Calculated properties

Crystal; Space group; Method; Result
tetragonal BiSc₂O₂; I4/mmm; r2SCAN; density of states at the Fermi level 0.11 per eV per atom
CuAl2-type Ta2Ni; I4/mcm; r2SCAN; incompressibility 232 GPa
orthorhombic Rb₂BeF₄; Pnma; r2SCAN; "energy above the convex hull 0.0 meV per atom; cohesive energy (E_coh) 4.57 eV/atom; theoretical density 3.73 g/cm^3"
monoclinic Ra₃Y₂Cu₂PtO₁₀; C2/m; r2SCAN; size of the spin moment per copper atom with spin-orbit interaction included 0.61 μ_B
HfFeNiAl; F-43m; r2SCAN; "size of the spin moment per iron atom with spin-orbit interaction included 1.57 μ_B; size of the spin moment per nickel atom with spin-orbit interaction included 0.24 μ_B"
monoclinic Rb₅ErMo₄O₁₆; P2/c; r2SCAN; formation energy per atom -2.45 eV/atom
TaNb3(PO4)6; R3; r2SCAN; net μ_spin (SOC) 1.99 μB per formula unit
monoclinic BaRu₂O₈; C2/m; r2SCAN; "magnetisation μ0M 0.13 T; DOS spin polarization at EF 100 %"